First-principles data

According to GGA-PBEsol, the band of the bend of CH bonded to two C and Co (the 6th highest in wavenumber of 6 such; 4 modes per cell) at the reacting site after the step CoCp(CO)2 → Co(C5H5)(CO)* + CO* on Ir(111) with no preadsorbed species (in-plane cell area of 1.0 nm²) (remark: not checked against measurements; the product may have lower forms) has an IIR per cell (E ⊥ surface) of 28 km/mol. According to r2SCAN+rVV10, the band of the rock of SiH2 bonded to two O (mixed with the bend of OH bonded to Ga and Si; one mode per cell) at the reacting site after the step O-SiH2(NHtBu)* + H2O → O-SiH2(OH)* + tBuNH2 (earlier: SiH2(NHtBu)2 binds at O-H and loses NHtBu as tBuNH2) on amorphous InGaZnO4 with 6.9 OH/nm² (in-plane cell area of 1.2 nm²) (remark: not checked against measurements; one small patch, and a learned potential made the glass; the product may have lower forms) has an IIR per cell (E ⊥ surface) of 16 km/mol. According to rev-vdW-DF2, the band of the wag of CH2 bonded to C and Zn (mixed with the rock of CH3 bonded to C; one mode per cell) at the reacting site after the step O-SiMe3* + ZnEt2 → O-ZnEt* + SiMe3Et (earlier: SiMe3(NMe2) binds at O-H and loses NMe2 as HNMe2) on alpha-cristobalite SiO2 (101) surface carrying 4.9 × 10¹⁴ single silanols/cm² (in-plane cell area of 1.6 nm²) (remark: not checked against measurements; the product may have lower forms) has an IIR per cell (E ⊥ surface) of 0.3 km/mol. According to GGA-PBEsol, the band of the C-C stretch of CH3 bonded to C (mixed with the symmetric N-C stretch of CH2 bonded to C and N; the 2nd highest in wavenumber of 3 such; one mode per cell) at the reacting site after the step Si-H* + Hf(NEt2)4 → Si-Hf(NEt2)3* + HNEt2 on Si(100)-(2×1), with one H on each dimer atom (1.2 nm² cell) (remark: not checked against measurements; the product may have lower forms) has an IIR per cell (E ⊥ surface) of 0.1 km/mol. According to r2SCAN+rVV10, the band of the rock of CH3 bonded to Mo and Si (mixed with the rock of CH3 bonded to Si; the highest in wavenumber of 3 such; one mode per cell) at the reacting site after the step SiMe3(NMe2) → SiMe3* + NMe2* on Mo(110) with no preadsorbed species (in-plane cell area of 1.1 nm²) (remark: not checked against measurements; the product may have lower forms) has an IIR per cell (E ⊥ surface) of 23 km/mol. According to rev-vdW-DF2, the band of the antisymmetric N-H stretch of NH2 bonded to two Ru (one mode per cell) at the reacting site after the step NH3 → NH2* + H* (NH3 dissociates at a bond to H) on Ru(0001) with no preadsorbed species (in-plane cell area of 1.0 nm²) (remark: not checked against measurements; the product may have lower forms) has an IIR per cell (E ⊥ surface) of 0.1 km/mol. At the r2SCAN+rVV10 level, the band of the antisymmetric C-H stretch of CH3 bonded to Si (6 modes per cell) at the reacting site after the step O-H* + SiMe3(NMe2) → O-SiMe3* + HNMe2 on GaAs(110) with 1 ML OH atop surface Ga and 1 ML H atop surface As (one per site) (in-plane cell area of 1.4 nm²) (remark: not checked against measurements; the product may have lower forms) shows an IIR per cell (E ⊥ surface) of 31 km/mol. At the GGA-PBEsol level, the band of the C-H stretch of CH bonded to three C (16 modes per cell) on H-terminated diamond(111) (one H per surface C atom) (in-plane cell area of 0.9 nm²) (remark: not checked against measurements) shows an IIR per cell (E ⊥ surface) of 200 km/mol. According to GGA-PBEsol, the band of the bend of OH bonded to two Hf (mixed with the rock of CH3 bonded to Si; the lower in wavenumber of 2 such; 2 modes per cell) at the reacting site after the step O-H* + SiMe3(NMe2) → O-SiMe3* + HNMe2 on amorphous HfO2 with 6.7 OH per nm² (1.2 nm² cell) (remark: not checked against measurements; one small patch, and a learned potential made the glass; the product may have lower forms) has an IIR per cell (E ⊥ surface) of 25 km/mol. According to GGA-PBEsol, the band of the antisymmetric Mg-O stretch of O bonded to Hf and three Mg (one mode per cell) at the reacting site after the step O-H* + Hf(NMe2)4 → O-Hf(NMe2)3* + HNMe2 on hydroxylated MgO(111), with 13.1 bridging OH per nm² (0.9 nm² cell) (remark: not checked against measurements; the product may have lower forms; less sure, as it couples to atoms that were held) has an IIR per cell (E ⊥ surface) of 0.8 km/mol. According to GGA-PBEsol, the band of the antisymmetric P-H stretch of PH2 bonded to Ge (one mode per cell) at the reacting site after the step PH3(g) → PH2* + H* (at the two atoms of one dimer (bare Ge and bare Ge)) on clean Ge(001)-2×1 (2.6 nm² cell) (remark: not checked against measurements; the product may have lower forms) has an IIR per cell (E ⊥ surface) of 1.3 km/mol. At the GGA-PBEsol level, the band of the symmetric N-C stretch of CH3 bonded to N (one mode per cell) at the reacting site after the step SiMe3* → SiMe2* + Me* (earlier: SiMe3(NMe2) dissociates at its bond to NMe2) on Al(111) with no preadsorbed species (in-plane cell area of 1.1 nm²) (remark: not checked against measurements; the product may have lower forms) shows an IIR per cell (E ⊥ surface) of 11 km/mol. At the rev-vdW-DF2 level, the band of the O-H stretch of OH bonded to Mo and two Zr (one mode per cell) at the reacting site after the step O-H* + MoO2Cl2 → O-MoO2Cl* + HCl on hydroxylated (001) face of monoclinic-phase ZrO2 with bridge-bonded OH at an areal density of 7.5 nm⁻² (in-plane cell area of 1.1 nm²) (remark: not checked against measurements; the product may have lower forms) shows an IIR per cell (E ⊥ surface) of 6.7 km/mol. At the r2SCAN+rVV10 level, the band of the bend of OH bonded to Si (mixed with the Si-O stretch of OH bonded to Si; motion of the slab's own bonds; 2 modes per cell) at the reacting site after the step O-H* + MoO2Cl2 → O-MoO2Cl* + HCl on Si0.5Ge0.5(100), with OH on each dimer's Si and H on its Ge, on alternate sides of the row (1.2 nm² cell) (remark: not checked against measurements; one random arrangement of the alloy; the product may have lower forms) shows an IIR per cell (E ⊥ surface) of 10 km/mol. According to rev-vdW-DF2, the band of the Si-O stretch of O bonded to Hf and Si (mixed with the Si-O stretch of OH bonded to Si; one mode per cell) at the reacting site after the step O-H* + HfCl4 → O-HfCl3* + HCl on 4H-SiC(0001):OH (1 OH per top Si) (in-plane cell area of 1.0 nm²) (remark: not checked against measurements; an idealized termination; the product may have lower forms) has an IIR per cell (E ⊥ surface) of 190 km/mol. At the r2SCAN+rVV10 level, the band of the antisymmetric C-H stretch of CH3 bonded to three Rh (2 modes per cell) at the reacting site after the step InMe3 → InMe2* + Me* on Rh(111) with no preadsorbed species (in-plane cell area of 1.0 nm²) (remark: not checked against measurements; the product may have lower forms) shows an IIR per cell (E ⊥ surface) of 0.0 km/mol.